a-InGaZnO4 model prepared by cooling at 3 K/ps, In atom (with a share of the trapped electrons; neighbours O at 2.14, 2.22 and 2.29 Å; nearest metal In at 2.98 Å; 1.41 Å from the defect) at an O vacancy (charge 0; the missing O was bonded to 2 In and 1 Ga; nearest metals In at 1.4 Å, In at 2.3 Å, Ga at 2.4 Å, In at 3.1 Å and Zn at 3.2 Å) by DFT-r2SCAN (remark: a learned potential made the glass) => increase in s-electron count within the atomic sphere relative to the same atom without the defect 0.27
amorphous indium zinc oxide with an atomic In:Zn ratio of 2:1, In atom (with a share of the trapped electrons; neighbours O at 2.19, 2.20, 2.21 and 2.21 Å; nearest metal Zn at 2.62 Å; 3.95 Å from the defect) at interstitial H (charge -1; as a hydroxyl; nearest metals Zn at 2.5 Å, In at 2.6 Å, In at 2.6 Å, Zn at 2.7 Å and In at 2.9 Å) by DFT-r2SCAN (remark: a learned potential made the glass; it may ionize in a larger cell; metals trap two of the electrons, and in HSE06 such forms are almost never as stable as charge +1; includes a lasting rearrangement of the glass) => increase in s-electron count within the atomic sphere relative to the same atom without the defect 0.13